Relaxed structures from a DFT study of V at the coincidence interface of Cu(111) with Ru(0001)

They can include metastable forms and reference structures, such as a clean host or a free molecule. Learned potentials proposed many of the starting structures, and made any amorphous part.

A periodic cell (Cu90Ru48V, net moment 2.2 μB), relaxed in r2SCAN with the first 25 atoms held:
139
Lattice="8.8487 2.1895 0 -6.3205 6.5684 0 0 0 23.3596" pbc="T T T"
Ru 1.865 1.82 19.224
Ru -0.64 2.51 19.224
Ru 6.286 2.876 19.211
Ru 3.736 3.631 19.201
Ru 1.248 4.398 19.211
Ru -1.245 5.075 19.206
Ru 5.706 5.415 19.201
Ru -3.764 5.81 19.211
Ru 3.176 6.228 19.201
Ru -6.305 6.564 19.224
Ru 0.625 6.946 19.206
Ru -1.931 7.631 19.206
Cu 0.414 1.442 21.442
Cu 3.009 1.428 21.478
Cu 5.542 1.465 21.459
Cu 1.751 3.516 21.503
Cu -0.872 3.696 21.478
Cu 6.797 3.752 21.503
Cu 0.398 5.747 21.459
Cu -4.779 5.815 21.503
Cu -2.171 5.871 21.459
Cu 1.633 7.959 21.478
Cu 4.341 3.645 21.597
Cu -3.459 3.742 21.597
Cu 2.886 5.696 21.597
Cu 1.687 0.738 0.172
Cu -2.119 2.923 0.221
Cu 0.394 2.897 0.172
Cu 2.966 2.902 0.222
Cu 5.526 2.894 0.232
Cu 8.02 2.887 0.172
Cu -3.393 5.143 0.232
Cu -0.876 5.101 0.189
Cu 1.646 5.054 0.233
Cu -2.09 7.303 0.189
Cu 0.424 7.255 0.189
Cu 2.933 7.267 0.221
Cu 4.21 5.094 0.278
Cu -0.846 2.158 2.252
Cu 1.674 2.186 2.252
Cu 4.223 2.182 2.27
Cu 6.764 2.16 2.263
Cu -2.116 4.367 2.27
Cu 0.399 4.355 2.264
Cu 2.943 4.362 2.295
Cu 5.484 4.359 2.294
Cu 1.69 6.544 2.271
Cu -5.881 6.559 2.252
Cu -3.366 6.579 2.264
Cu -0.841 6.554 2.252
Cu 4.217 6.562 2.295
Cu 0.429 1.446 4.33
Cu 5.488 1.445 4.311
Cu 2.943 1.465 4.312
Cu -3.362 3.631 4.347
Cu -0.845 3.613 4.314
Cu 1.678 3.641 4.338
Cu 4.216 3.636 4.347
Cu 6.751 3.62 4.337
Cu -4.615 5.835 4.336
Cu -2.1 5.826 4.312
Cu 0.428 5.822 4.313
Cu 2.96 5.828 4.348
Cu 1.717 8.017 4.312
Cu -0.83 5.07 6.349
Cu -2.115 7.298 6.347
Cu 0.458 7.299 6.347
Cu 1.698 0.73 6.401
Cu -2.1 2.875 6.4
Cu 0.422 2.9 6.402
Cu 2.937 2.927 6.399
Cu 5.48 2.891 6.398
Cu 8.031 2.901 6.401
Cu -3.34 5.093 6.397
Cu 1.689 5.112 6.399
Cu 4.226 5.095 6.412
Cu 2.993 7.296 6.399
Cu 4.159 2.196 8.44
Cu 6.746 2.215 8.449
Cu -2.072 4.298 8.444
Cu -3.378 6.525 8.447
V -0.825 6.557 8.406
Cu 1.754 6.606 8.444
Cu -0.818 2.168 8.494
Cu 1.688 2.174 8.492
Cu 5.466 4.343 8.481
Cu 0.475 4.36 8.454
Cu 2.957 4.402 8.481
Cu 4.265 6.543 8.48
Cu -5.877 6.569 8.492
Cu 2.912 1.309 10.527
Cu 5.359 1.478 10.461
Cu -0.681 3.66 10.537
Cu -2.031 5.701 10.465
Cu 0.532 5.942 10.471
Cu 1.616 8.137 10.533
Cu 0.437 1.448 10.593
Cu -3.308 3.589 10.574
Cu 4.157 3.624 10.571
Cu 1.757 3.66 10.557
Cu 6.703 3.679 10.557
Cu -4.618 5.761 10.555
Cu 2.991 5.892 10.576
Ru 1.473 0.366 12.812
Ru 3.395 2.19 12.827
Ru 0.817 2.882 12.811
Ru 7.818 3.243 12.812
Ru -1.721 3.632 12.827
Ru 5.293 4 12.826
Ru 2.734 4.691 12.826
Ru 0.179 5.406 12.849
Ru 4.608 6.558 12.827
Ru 2.111 7.235 12.826
Ru -2.345 6.22 12.852
Ru -0.377 7.998 12.851
Ru 1.894 1.807 14.941
Ru -0.643 2.53 14.941
Ru 6.318 2.899 14.934
Ru 1.261 4.353 14.935
Ru -1.281 5.082 14.931
Ru -3.801 5.816 14.937
Ru 0.637 6.902 14.932
Ru -1.898 7.652 14.93
Ru 2.527 8.73 14.943
Ru 3.789 3.633 14.959
Ru 5.676 5.448 14.959
Ru 3.161 6.176 14.961
Ru 3.363 2.167 17.1
Ru 0.834 2.902 17.097
Ru 7.787 3.258 17.098
Ru -1.689 3.626 17.1
Ru 5.258 3.984 17.116
Ru 2.728 4.73 17.115
Ru 0.2 5.458 17.078
Ru -2.316 6.185 17.08
Ru 4.638 6.549 17.116
Ru -4.846 6.914 17.099
Ru 2.101 7.28 17.101
Ru -0.429 8.001 17.08

A slab (Cu91Ru48V), relaxed in r2SCAN with the first 25 atoms held:
140
Lattice="8.8487 2.1895 0 -6.3205 6.5684 0 0 0 34.05" pbc="T T F"
Ru 1.866 1.82 12.896
Ru -0.639 2.51 12.896
Ru 6.286 2.876 12.884
Ru 3.737 3.631 12.874
Ru 1.248 4.398 12.884
Ru -1.245 5.075 12.879
Ru 5.706 5.415 12.874
Ru -3.764 5.81 12.884
Ru 3.176 6.228 12.874
Ru -6.305 6.564 12.896
Ru 0.625 6.947 12.879
Ru -1.93 7.631 12.879
Cu 0.414 1.442 15.114
Cu 5.542 1.466 15.132
Cu 0.399 5.747 15.132
Cu -2.17 5.871 15.132
Cu 3.009 1.429 15.15
Cu 1.751 3.516 15.176
Cu -0.872 3.696 15.15
Cu 6.798 3.752 15.176
Cu -4.779 5.815 15.176
Cu 1.633 7.959 15.15
Cu 4.342 3.646 15.269
Cu -3.458 3.742 15.269
Cu 2.887 5.697 15.269
V -0.639 2.54 4.806
Ru 0.898 2.917 6.417
Ru 7.764 3.196 6.415
Ru -1.749 3.681 6.416
Ru 3.368 2.182 6.509
Ru 5.251 3.994 6.506
Ru 2.74 4.725 6.512
Ru 0.202 5.46 6.498
Ru -2.341 6.191 6.504
Ru 4.621 6.562 6.513
Ru -4.852 6.914 6.502
Ru 2.092 7.272 6.506
Ru -0.43 7.996 6.506
Ru 1.881 1.802 8.625
Ru -0.643 2.534 8.642
Ru 6.309 2.908 8.618
Ru 3.776 3.631 8.604
Ru 1.249 4.365 8.618
Ru -1.267 5.085 8.611
Ru 5.679 5.447 8.618
Ru -3.799 5.815 8.604
Ru 3.152 6.185 8.605
Ru 0.626 6.921 8.597
Ru -1.909 7.647 8.599
Ru 2.526 8.745 8.625
Ru -2.32 6.186 10.749
Ru 3.363 2.172 10.771
Ru 0.838 2.908 10.776
Ru 7.783 3.257 10.777
Ru -1.694 3.633 10.771
Ru 5.258 3.99 10.798
Ru 2.729 4.734 10.784
Ru 0.2 5.46 10.765
Ru 4.635 6.551 10.784
Ru -4.849 6.918 10.792
Ru 2.1 7.281 10.772
Ru -0.432 8.003 10.75
Cu 1.682 0.729 17.213
Cu 0.393 2.89 17.213
Cu 8.015 2.883 17.213
Cu -0.877 5.096 17.229
Cu 0.42 7.249 17.229
Cu -2.093 7.296 17.23
Cu -2.122 2.917 17.258
Cu 2.962 2.894 17.258
Cu 5.521 2.888 17.27
Cu 1.644 5.048 17.27
Cu -3.395 5.136 17.271
Cu 4.206 5.087 17.315
Cu 2.93 7.261 17.258
Cu -0.855 2.155 19.299
Cu 1.67 2.171 19.299
Cu 4.213 2.169 19.316
Cu 6.75 2.151 19.31
Cu 0.392 4.345 19.309
Cu 5.475 4.349 19.333
Cu -2.125 4.358 19.316
Cu 2.933 4.35 19.332
Cu -5.899 6.545 19.299
Cu -0.852 6.543 19.304
Cu 1.676 6.533 19.315
Cu -3.378 6.565 19.31
Cu 4.205 6.551 19.333
Cu 0.409 1.428 21.37
Cu 2.936 1.435 21.375
Cu 5.468 1.428 21.375
Cu -3.383 3.618 21.387
Cu -0.86 3.613 21.375
Cu 1.666 3.617 21.379
Cu 4.201 3.618 21.387
Cu 6.733 3.613 21.379
Cu -4.644 5.813 21.38
Cu -2.12 5.811 21.375
Cu 0.407 5.805 21.375
Cu 2.937 5.807 21.386
Cu 1.679 7.994 21.375
Cu 1.67 0.7 23.44
Cu -2.122 2.885 23.445
Cu 0.404 2.886 23.44
Cu 2.933 2.888 23.443
Cu 5.463 2.886 23.443
Cu 7.992 2.886 23.44
Cu -3.386 5.078 23.443
Cu -0.859 5.075 23.439
Cu 1.668 5.076 23.443
Cu 4.198 5.077 23.448
Cu -2.122 7.267 23.439
Cu 0.407 7.265 23.439
Cu 2.935 7.267 23.444
Cu -0.861 2.149 25.5
Cu 1.667 2.15 25.499
Cu 4.195 2.15 25.499
Cu 6.724 2.149 25.498
Cu -2.125 4.339 25.5
Cu 0.402 4.338 25.498
Cu 2.931 4.339 25.502
Cu 5.46 4.338 25.502
Cu -5.917 6.529 25.5
Cu -3.389 6.529 25.498
Cu -0.861 6.528 25.496
Cu 1.667 6.529 25.499
Cu 4.196 6.529 25.502
Cu 0.403 1.417 27.542
Cu 2.931 1.417 27.541
Cu 5.46 1.417 27.54
Cu -3.389 3.606 27.543
Cu -0.861 3.606 27.541
Cu 1.667 3.606 27.542
Cu 4.195 3.606 27.543
Cu 6.724 3.606 27.543
Cu -4.653 5.796 27.542
Cu -2.125 5.796 27.54
Cu 0.403 5.796 27.54
Cu 2.931 5.796 27.543
Cu 1.667 7.985 27.541

A slab (Cu91Ru48V), relaxed in r2SCAN with the first 25 atoms held:
140
Lattice="8.8487 2.1895 0 -6.3205 6.5684 0 0 0 34.05" pbc="T T F"
Ru 1.866 1.82 12.896
Ru -0.639 2.51 12.896
Ru 6.286 2.876 12.884
Ru 3.737 3.631 12.874
Ru 1.248 4.398 12.884
Ru -1.245 5.075 12.879
Ru 5.706 5.415 12.874
Ru -3.764 5.81 12.884
Ru 3.176 6.228 12.874
Ru -6.305 6.564 12.896
Ru 0.625 6.947 12.879
Ru -1.93 7.631 12.879
Cu 0.414 1.442 15.114
Cu 5.542 1.466 15.132
Cu 0.399 5.747 15.132
Cu -2.17 5.871 15.132
Cu 3.009 1.429 15.15
Cu 1.751 3.516 15.176
Cu -0.872 3.696 15.15
Cu 6.798 3.752 15.176
Cu -4.779 5.815 15.176
Cu 1.633 7.959 15.15
Cu 4.342 3.646 15.269
Cu -3.458 3.742 15.269
Cu 2.887 5.697 15.269
V 0.409 1.438 4.774
Ru 0.844 2.955 6.403
Ru 7.731 3.248 6.409
Ru -4.814 6.878 6.404
Ru 3.365 2.175 6.488
Ru -1.702 3.634 6.486
Ru 5.252 3.992 6.511
Ru 2.728 4.733 6.511
Ru 0.205 5.46 6.505
Ru -2.325 6.179 6.508
Ru 4.632 6.548 6.509
Ru 2.097 7.272 6.485
Ru -0.438 8.012 6.508
Ru 1.883 1.807 8.632
Ru -0.639 2.533 8.631
Ru 3.774 3.633 8.588
Ru -1.267 5.084 8.583
Ru 5.682 5.446 8.587
Ru 3.156 6.193 8.587
Ru 0.625 6.925 8.582
Ru -1.915 7.643 8.584
Ru 2.522 8.743 8.631
Ru 6.296 2.9 8.663
Ru 1.261 4.374 8.66
Ru -3.793 5.809 8.661
Ru 3.362 2.172 10.774
Ru 0.833 2.906 10.778
Ru 7.786 3.262 10.777
Ru -1.692 3.631 10.774
Ru 5.251 3.994 10.79
Ru 2.734 4.736 10.789
Ru 0.197 5.467 10.755
Ru -2.312 6.186 10.755
Ru 4.634 6.544 10.789
Ru -4.848 6.916 10.777
Ru 2.1 7.281 10.774
Ru -0.434 7.999 10.756
Cu 1.682 0.729 17.213
Cu 0.393 2.89 17.213
Cu 8.016 2.883 17.213
Cu -0.877 5.096 17.23
Cu 0.42 7.249 17.229
Cu -2.093 7.296 17.229
Cu -2.122 2.917 17.258
Cu 2.962 2.894 17.258
Cu 5.521 2.888 17.27
Cu 1.644 5.048 17.27
Cu -3.395 5.136 17.271
Cu 4.206 5.087 17.315
Cu 2.93 7.26 17.258
Cu -0.855 2.155 19.299
Cu 1.67 2.171 19.299
Cu 4.213 2.169 19.315
Cu 6.75 2.151 19.31
Cu 0.392 4.345 19.309
Cu 5.475 4.348 19.333
Cu -2.125 4.358 19.316
Cu 2.933 4.35 19.332
Cu -5.899 6.545 19.299
Cu -0.852 6.543 19.304
Cu 1.676 6.533 19.315
Cu -3.377 6.565 19.311
Cu 4.205 6.551 19.333
Cu 0.409 1.428 21.369
Cu 2.936 1.435 21.375
Cu 5.468 1.428 21.375
Cu -3.383 3.618 21.387
Cu -0.861 3.613 21.375
Cu 1.667 3.617 21.379
Cu 4.201 3.618 21.386
Cu 6.733 3.613 21.379
Cu -4.645 5.813 21.38
Cu -2.12 5.81 21.375
Cu 0.407 5.805 21.375
Cu 2.937 5.807 21.387
Cu 1.679 7.994 21.375
Cu 1.67 0.699 23.44
Cu -2.122 2.885 23.444
Cu 0.404 2.885 23.44
Cu 2.932 2.888 23.444
Cu 5.463 2.886 23.443
Cu 7.992 2.886 23.44
Cu -3.386 5.078 23.443
Cu -0.859 5.075 23.439
Cu 1.668 5.076 23.443
Cu 4.198 5.077 23.448
Cu -2.122 7.267 23.439
Cu 0.407 7.265 23.439
Cu 2.935 7.267 23.444
Cu -0.861 2.148 25.5
Cu 1.666 2.15 25.499
Cu 4.195 2.149 25.499
Cu 6.724 2.149 25.498
Cu -2.125 4.339 25.499
Cu 0.402 4.338 25.498
Cu 2.931 4.339 25.502
Cu 5.46 4.338 25.502
Cu -5.917 6.529 25.499
Cu -3.389 6.529 25.498
Cu -0.861 6.528 25.496
Cu 1.667 6.528 25.499
Cu 4.196 6.529 25.502
Cu 0.403 1.417 27.542
Cu 2.931 1.417 27.54
Cu 5.46 1.416 27.54
Cu -3.389 3.606 27.543
Cu -0.861 3.606 27.541
Cu 1.667 3.606 27.542
Cu 4.195 3.606 27.543
Cu 6.724 3.606 27.543
Cu -4.653 5.796 27.542
Cu -2.125 5.796 27.54
Cu 0.403 5.796 27.54
Cu 2.931 5.796 27.543
Cu 1.667 7.985 27.541

A slab (Cu90Ru48V, net moment 2.3 μB), relaxed in r2SCAN with the first 25 atoms held:
139
Lattice="8.8487 2.1895 0 -6.3205 6.5684 0 0 0 34.05" pbc="T T F"
Ru 1.866 1.82 12.896
Ru -0.639 2.51 12.896
Ru 6.286 2.876 12.884
Ru 3.737 3.631 12.874
Ru 1.248 4.398 12.884
Ru -1.245 5.075 12.879
Ru 5.706 5.415 12.874
Ru -3.764 5.81 12.884
Ru 3.176 6.228 12.874
Ru -6.305 6.564 12.896
Ru 0.625 6.947 12.879
Ru -1.93 7.631 12.879
Cu 0.414 1.442 15.114
Cu 5.542 1.466 15.132
Cu 0.399 5.747 15.132
Cu -2.17 5.871 15.132
Cu 3.009 1.429 15.15
Cu 1.751 3.516 15.176
Cu -0.872 3.696 15.15
Cu 6.798 3.752 15.176
Cu -4.779 5.815 15.176
Cu 1.633 7.959 15.15
Cu 4.342 3.646 15.269
Cu -3.458 3.742 15.269
Cu 2.887 5.697 15.269
Ru 3.357 2.174 6.508
Ru 0.828 2.9 6.508
Ru 7.785 3.263 6.508
Ru -1.699 3.627 6.508
Ru 5.254 3.995 6.511
Ru 2.727 4.726 6.511
Ru 0.198 5.454 6.505
Ru -2.33 6.185 6.505
Ru 4.624 6.549 6.51
Ru -4.856 6.917 6.508
Ru 2.098 7.28 6.507
Ru -0.433 8.009 6.505
Ru 1.884 1.807 8.613
Ru -0.643 2.534 8.613
Ru 6.309 2.902 8.607
Ru 3.78 3.632 8.605
Ru 1.255 4.361 8.606
Ru -1.275 5.088 8.6
Ru 5.677 5.453 8.605
Ru -3.803 5.819 8.606
Ru 3.152 6.186 8.604
Ru 0.624 6.916 8.6
Ru -1.908 7.646 8.6
Ru 2.519 8.741 8.612
Ru 3.361 2.171 10.774
Ru 0.833 2.907 10.78
Ru 7.785 3.262 10.782
Ru -1.691 3.63 10.775
Ru 5.255 3.989 10.788
Ru 2.728 4.734 10.788
Ru 0.201 5.462 10.754
Ru -2.318 6.185 10.754
Ru 4.636 6.549 10.787
Ru -4.848 6.915 10.78
Ru 2.1 7.283 10.775
Ru -0.432 8.005 10.754
Cu 1.68 0.731 17.211
Cu 0.393 2.89 17.213
Cu 8.015 2.884 17.214
Cu -0.878 5.096 17.229
Cu -2.094 7.297 17.23
Cu 0.419 7.25 17.229
Cu -2.122 2.917 17.258
Cu 2.962 2.895 17.258
Cu 5.521 2.889 17.27
Cu 1.644 5.048 17.27
Cu -3.393 5.137 17.268
Cu 4.206 5.087 17.316
Cu 2.929 7.259 17.256
Cu -0.856 2.156 19.3
Cu 1.669 2.173 19.299
Cu 4.215 2.17 19.317
Cu 6.749 2.153 19.312
Cu 0.392 4.346 19.308
Cu 5.474 4.349 19.335
Cu -2.124 4.359 19.315
Cu 2.933 4.351 19.332
Cu -5.9 6.542 19.295
Cu -0.852 6.544 19.304
Cu 1.675 6.533 19.315
Cu -3.381 6.568 19.306
Cu 4.209 6.554 19.329
Cu 0.408 1.424 21.361
Cu 2.935 1.44 21.376
Cu 5.469 1.429 21.379
Cu -3.38 3.62 21.388
Cu -0.86 3.616 21.376
Cu 1.665 3.62 21.379
Cu 4.2 3.619 21.391
Cu 6.732 3.616 21.383
Cu -4.645 5.815 21.378
Cu -2.126 5.816 21.367
Cu 0.406 5.806 21.375
Cu 2.943 5.812 21.378
Cu 1.677 7.994 21.376
Cu 1.67 0.7 23.436
Cu 0.402 2.878 23.438
Cu 5.463 2.888 23.448
Cu 7.99 2.881 23.439
Cu -3.387 5.082 23.439
Cu -0.866 5.084 23.437
Cu 1.678 5.081 23.441
Cu 4.206 5.08 23.448
Cu -2.126 7.275 23.438
Cu 0.408 7.259 23.447
Cu 2.938 7.27 23.44
Cu -2.115 2.891 23.452
Cu 2.926 2.894 23.452
Cu -0.869 2.127 25.513
Cu 1.692 2.138 25.511
Cu 6.717 2.148 25.503
Cu 4.194 2.166 25.504
Cu -2.152 4.332 25.511
Cu 5.471 4.34 25.508
Cu 2.961 4.351 25.516
Cu -5.907 6.543 25.497
Cu -3.384 6.525 25.496
Cu 4.186 6.537 25.5
Cu -0.879 6.556 25.51
Cu 1.672 6.564 25.511
V 0.403 4.345 25.585
Cu 0.406 1.428 27.545
Cu 2.945 1.413 27.548
Cu -4.651 5.803 27.541
Cu -2.12 5.799 27.543
Cu 2.928 5.802 27.546
Cu 1.673 8.008 27.548
Cu 5.46 1.434 27.558
Cu -3.403 3.609 27.551
Cu -0.877 3.604 27.624
Cu 1.685 3.602 27.624
Cu 4.207 3.608 27.561
Cu 6.716 3.606 27.56
Cu 0.406 5.824 27.623

A slab (Cu90Ru48V, net moment 3.1 μB), relaxed in r2SCAN with the first 25 atoms held:
139
Lattice="8.8487 2.1895 0 -6.3205 6.5684 0 0 0 34.05" pbc="T T F"
Ru 1.866 1.82 12.896
Ru -0.639 2.51 12.896
Ru 6.286 2.876 12.884
Ru 3.737 3.631 12.874
Ru 1.248 4.398 12.884
Ru -1.245 5.075 12.879
Ru 5.706 5.415 12.874
Ru -3.764 5.81 12.884
Ru 3.176 6.228 12.874
Ru -6.305 6.564 12.896
Ru 0.625 6.947 12.879
Ru -1.93 7.631 12.879
Cu 0.414 1.442 15.114
Cu 5.542 1.466 15.132
Cu 0.399 5.747 15.132
Cu -2.17 5.871 15.132
Cu 3.009 1.429 15.15
Cu 1.751 3.516 15.176
Cu -0.872 3.696 15.15
Cu 6.798 3.752 15.176
Cu -4.779 5.815 15.176
Cu 1.633 7.959 15.15
Cu 4.342 3.646 15.269
Cu -3.458 3.742 15.269
Cu 2.887 5.697 15.269
Ru 3.356 2.174 6.508
Ru 0.827 2.9 6.508
Ru 7.784 3.263 6.508
Ru -1.699 3.627 6.508
Ru 5.254 3.994 6.511
Ru 2.727 4.726 6.511
Ru 0.198 5.454 6.505
Ru -2.33 6.185 6.505
Ru 4.624 6.549 6.511
Ru -4.857 6.917 6.508
Ru 2.098 7.28 6.508
Ru -0.433 8.009 6.505
Ru 1.884 1.807 8.613
Ru -0.643 2.535 8.613
Ru 6.309 2.902 8.607
Ru 3.78 3.632 8.605
Ru 1.255 4.361 8.606
Ru -1.275 5.088 8.599
Ru 5.677 5.453 8.605
Ru -3.803 5.819 8.607
Ru 3.152 6.186 8.605
Ru 0.624 6.916 8.599
Ru -1.909 7.646 8.6
Ru 2.519 8.74 8.612
Ru 3.361 2.171 10.775
Ru 0.832 2.907 10.78
Ru 7.784 3.262 10.781
Ru -1.691 3.63 10.775
Ru 5.254 3.99 10.788
Ru 2.728 4.734 10.787
Ru 0.201 5.462 10.753
Ru -2.319 6.185 10.753
Ru 4.636 6.549 10.787
Ru -4.848 6.915 10.78
Ru 2.1 7.283 10.775
Ru -0.433 8.005 10.754
Cu 1.681 0.73 17.213
Cu 0.393 2.89 17.212
Cu 8.015 2.883 17.213
Cu -0.878 5.095 17.229
Cu 0.42 7.249 17.229
Cu -2.094 7.296 17.229
Cu -2.122 2.916 17.258
Cu 2.962 2.894 17.257
Cu 5.52 2.889 17.269
Cu 1.644 5.048 17.27
Cu -3.395 5.136 17.271
Cu 4.206 5.087 17.315
Cu 2.93 7.261 17.257
Cu -0.854 2.155 19.3
Cu 1.67 2.172 19.299
Cu 4.213 2.17 19.315
Cu 6.749 2.152 19.308
Cu 0.392 4.345 19.309
Cu 5.475 4.35 19.334
Cu -2.125 4.358 19.317
Cu 2.933 4.35 19.333
Cu -5.899 6.546 19.299
Cu -0.852 6.541 19.302
Cu 1.678 6.534 19.314
Cu -3.378 6.566 19.311
Cu 4.206 6.551 19.334
Cu 0.411 1.428 21.371
Cu 2.936 1.437 21.377
Cu 5.467 1.426 21.371
Cu -3.383 3.618 21.392
Cu -0.86 3.614 21.375
Cu 1.666 3.617 21.38
Cu 4.201 3.618 21.387
Cu 6.733 3.613 21.378
Cu -4.644 5.813 21.38
Cu -2.121 5.811 21.374
Cu 0.41 5.806 21.371
Cu 2.938 5.808 21.386
Cu 1.679 7.997 21.371
Cu 1.672 0.699 23.444
Cu -2.121 2.885 23.447
Cu 0.404 2.885 23.444
Cu 2.933 2.89 23.448
Cu 5.464 2.883 23.439
Cu 7.992 2.889 23.44
Cu -3.386 5.078 23.446
Cu -0.856 5.076 23.434
Cu 1.672 5.076 23.443
Cu -2.124 7.264 23.439
Cu 0.407 7.265 23.431
Cu 2.934 7.268 23.439
Cu 4.199 5.076 23.451
Cu 4.197 2.145 25.495
Cu 6.725 2.148 25.491
Cu -0.865 2.153 25.508
Cu 1.668 2.151 25.505
Cu -2.125 4.339 25.509
Cu 0.409 4.342 25.494
Cu 2.937 4.344 25.51
Cu 5.46 4.341 25.512
Cu -5.921 6.533 25.495
Cu -3.387 6.525 25.507
Cu -0.856 6.531 25.489
Cu 1.666 6.533 25.491
Cu 4.199 6.53 25.512
Cu 0.398 1.436 27.549
Cu 2.921 1.406 27.548
Cu 5.473 1.432 27.539
Cu 1.685 3.607 27.55
Cu 0.387 5.801 27.54
Cu 1.674 7.971 27.54
Cu -0.815 3.621 27.553
Cu 4.185 3.564 27.555
Cu 6.756 3.574 27.553
Cu -4.685 5.832 27.554
Cu -2.109 5.843 27.552
Cu 2.887 5.788 27.555
V -3.387 3.61 27.7

A slab (Cu90Ru48V), relaxed in r2SCAN with the first 25 atoms held:
139
Lattice="8.8487 2.1895 0 -6.3205 6.5684 0 0 0 34.05" pbc="T T F"
Ru 1.866 1.82 12.896
Ru -0.639 2.51 12.896
Ru 6.286 2.876 12.884
Ru 3.737 3.631 12.874
Ru 1.248 4.398 12.884
Ru -1.245 5.075 12.879
Ru 5.706 5.415 12.874
Ru -3.764 5.81 12.884
Ru 3.176 6.228 12.874
Ru -6.305 6.564 12.896
Ru 0.625 6.947 12.879
Ru -1.93 7.631 12.879
Cu 0.414 1.442 15.114
Cu 5.542 1.466 15.132
Cu 0.399 5.747 15.132
Cu -2.17 5.871 15.132
Cu 3.009 1.429 15.15
Cu 1.751 3.516 15.176
Cu -0.872 3.696 15.15
Cu 6.798 3.752 15.176
Cu -4.779 5.815 15.176
Cu 1.633 7.959 15.15
Cu 4.342 3.646 15.269
Cu -3.458 3.742 15.269
Cu 2.887 5.697 15.269
V 5.678 5.46 4.809
Ru -1.629 3.643 6.417
Ru 5.235 3.926 6.419
Ru 4.575 6.602 6.421
Ru 3.358 2.16 6.509
Ru 0.839 2.907 6.51
Ru 7.79 3.259 6.5
Ru 2.721 4.725 6.505
Ru 0.211 5.453 6.506
Ru -2.326 6.191 6.497
Ru -4.866 6.921 6.508
Ru 2.094 7.293 6.51
Ru -0.44 8 6.505
Ru 1.884 1.807 8.613
Ru -0.647 2.528 8.624
Ru 6.315 2.907 8.618
Ru 3.779 3.639 8.616
Ru 1.251 4.359 8.605
Ru -1.282 5.09 8.61
Ru 5.677 5.451 8.636
Ru -3.795 5.818 8.62
Ru 3.155 6.179 8.618
Ru 0.624 6.915 8.599
Ru -1.907 7.65 8.597
Ru 2.523 8.737 8.611
Ru 0.202 5.462 10.75
Ru -0.433 8.003 10.749
Ru 3.361 2.169 10.77
Ru 0.835 2.908 10.776
Ru 7.782 3.263 10.791
Ru -1.685 3.63 10.77
Ru 5.252 3.984 10.783
Ru 2.731 4.736 10.797
Ru -2.318 6.182 10.766
Ru 4.633 6.553 10.782
Ru -4.849 6.917 10.777
Ru 2.099 7.285 10.771
Cu 1.681 0.73 17.213
Cu 0.394 2.891 17.213
Cu 8.016 2.884 17.214
Cu -0.877 5.097 17.23
Cu -2.094 7.297 17.229
Cu 0.42 7.25 17.23
Cu -2.121 2.918 17.258
Cu 2.962 2.895 17.257
Cu 5.521 2.889 17.271
Cu 1.644 5.049 17.271
Cu -3.396 5.137 17.27
Cu 4.206 5.088 17.314
Cu 2.93 7.261 17.259
Cu -0.856 2.157 19.298
Cu 1.669 2.172 19.298
Cu 4.213 2.171 19.316
Cu 6.75 2.152 19.311
Cu 0.389 4.346 19.309
Cu -2.128 4.359 19.316
Cu 2.932 4.351 19.331
Cu 5.475 4.35 19.333
Cu -5.9 6.544 19.299
Cu -0.854 6.544 19.305
Cu 1.674 6.533 19.316
Cu 4.205 6.55 19.334
Cu -3.379 6.565 19.31
Cu 0.408 1.429 21.366
Cu 2.936 1.439 21.371
Cu 5.468 1.432 21.376
Cu -3.385 3.621 21.395
Cu -0.865 3.616 21.375
Cu 1.664 3.62 21.375
Cu 4.202 3.623 21.387
Cu 6.733 3.617 21.38
Cu -4.644 5.813 21.379
Cu -2.123 5.814 21.376
Cu 0.404 5.807 21.375
Cu 2.937 5.808 21.388
Cu 1.68 7.996 21.376
Cu 1.671 0.699 23.433
Cu 0.4 2.886 23.432
Cu 2.93 2.893 23.437
Cu 5.463 2.895 23.442
Cu 7.993 2.887 23.437
Cu -0.867 5.074 23.437
Cu 1.665 5.076 23.44
Cu -2.125 7.271 23.437
Cu 0.406 7.267 23.437
Cu 2.94 7.263 23.442
Cu -2.126 2.888 23.454
Cu -3.387 5.076 23.454
Cu 4.199 5.079 23.459
Cu -0.87 2.153 25.497
Cu 1.665 2.151 25.484
Cu 4.197 2.155 25.485
Cu 6.719 2.152 25.488
Cu -2.146 4.33 25.534
Cu 0.397 4.341 25.484
Cu 2.935 4.346 25.5
Cu 5.459 4.364 25.538
Cu -5.917 6.526 25.485
Cu -3.389 6.524 25.496
Cu -0.861 6.527 25.486
Cu 1.668 6.534 25.489
Cu 4.215 6.519 25.538
Cu 0.398 1.426 27.536
Cu 2.926 1.415 27.535
Cu 5.462 1.427 27.536
Cu -0.839 3.608 27.507
Cu 1.67 3.609 27.536
Cu 4.179 3.588 27.51
Cu 6.736 3.587 27.511
Cu -4.666 5.823 27.509
Cu -2.115 5.822 27.509
Cu 0.392 5.799 27.535
Cu 2.904 5.798 27.511
Cu 1.67 7.981 27.537
